At the r2SCAN meta-GGA level, S on N's site next to Si on Al's site in wurtzite AlN (space group P63mc) (charge +1, Cs symmetry) shows a mean separation of the defect's silicon atom from 3 neighbouring nitrogen atoms of 1.781 Å and a total spin magnetic moment of 1 μB.